First-principles data

c-Si, Mn_i–B_Si pair, charge 0, spin 2, about Cs symmetry, nucleus: Si with 4 Si at 2.35 to 2.42 Å and 1 Mn at 2.81 Å, 2.81 Å from the atom with the most spin, mean of 2 alike by r2SCAN on HSE06 geometries (remark: the isotropic part lacks core polarization) => A_iso(²⁹Si) -4.29 MHz, anisotropic ²⁹Si hyperfine constant b (A∥ = a + 2b) 0.39 MHz